1. amorphous indium zinc oxide with an atomic In:Zn ratio of 5:1, O atom (bonded to 4 In; 3.75 Å from the defect) at interstitial H (charge +1; as a hydroxyl; nearest metals In at 2.4 Å, In at 2.6 Å, Zn at 2.8 Å, In at 2.8 Å and In at 2.8 Å): r2SCAN meta-GGA (remark: such values missed their lab check; a learned potential made the glass; the sign means little, as η is near 1) ¹⁷O quadrupolar coupling constant C_Q 1.89 MHz, ηQ 0.97
2. amorphous In-Ga oxide (In:Ga = 1:2), defect-free: r2SCAN with semicore states (remark: such values missed their lab check; a learned potential made the glass) gallium-71 mean absolute C_Q (max of 8 quenched samples) 20.4 MHz, 1σ of the mean absolute ⁷¹Ga C_Q over 8 quenched samples 0.9 MHz
3. one H atom on freestanding graphene with a 21.8° 5-7 tilt boundary, permeation TS: r2SCAN+rVV10 (remark: bonds of the sheet break open) distance from the centre plane of the sheet 0.03 Å, q_Bader(H) 0.13 e, m_H within the PAW augmentation sphere 0.02 Bohr magnetons, d_min(guest H–sheet C) 1.13 Å, maximum displacement of the membrane atoms 1.13 Å, host-sheet strain energy E_strain 4.12 eV
4. ordered Hf₀.₅Zr₀.₅O₂ in Pc, no. 7, N_O–N_O center, polar orthorhombic phase, Hf and Zr in alternate (001) planes, charge -1, spin 1/2, on the O site with 2 Hf and 1 Zr at a mean 2.11 Å and the O site with 2 Hf and 2 Zr at a mean 2.19 Å, about C1 symmetry, nucleus: N with 2 Hf at 2.10 to 2.17 Å and 1 Zr at 2.21 Å, part of the defect and with the most spin: HSE06 hybrid DFT (remark: this charge is never the stable one) isotropic ¹⁴N hfcc 19.2 MHz, axial part b of the ¹⁴N hyperfine interaction (A∥ = a_iso + 2b) 36.1 MHz, e²Qq/h (¹⁴N) 5.90 MHz, quadrupolar asymmetry parameter ηQ 0.14, spin density integrated over the atom's Voronoi cell 0.818 electrons, s contribution to the site's PAW-sphere spin magnetisation 0.017 electrons
5. zinc-blende GaAs in F-43m, Ag on Ga's site, charge -1, spin 1/2, about C1 symmetry, nucleus: As with 3 Ga at 2.42 to 2.44 Å and 1 Ag at 2.55 Å, with the most spin: HSE06 hybrid DFT (remark: sensitive to the k-mesh; rough, as it's sensitive to the k-mesh) arsenic-75 quadrupolar coupling constant CQ 47.4 MHz, quadrupolar asymmetry parameter ηQ 0.01
6. reaction 2 Ni(tmeda)Cl2(g) + 13/3 Al(CH3)3(g) → Ni2Al3(s) + 4/3 AlCl3(g) + 2 tmeda(g) + 13/4 C2H4(g) + 13/2 CH4(g), tmeda: tetramethylethylenediamine: CCSD(T) with measured sublimation enthalpies and rev-vdW-DF2's formation energy of the solid enthalpy of reaction at 298 K -5.10 eV
7. unmodified nickel (111), ordered monolayer of the carboxylic acid C7H5F9O2 (R-COOH → RCOO* + ½ H2, R = 1H,1H,2H,2H-perfluorohexyl), grafting density 2.75 molecules/nm², 1 per simulation cell: r2SCAN+rVV10 on rev-vdW-DF2 geometries (remark: this kind of calculation missed its lab check; such changes were mostly too negative) work function shift relative to the uncoated surface -0.43 eV
8. MoBr₄* on CO-precovered Mo(110), 10.7 CO nm⁻², lateral cell area: 1.12 nm²: optB88-vdW//rev-vdW-DF2 (remark: a rough estimate, and no saddle; the path's top lies elsewhere) energy cost of forcing the molecule through the layer, with respect to the gas 0.94 eV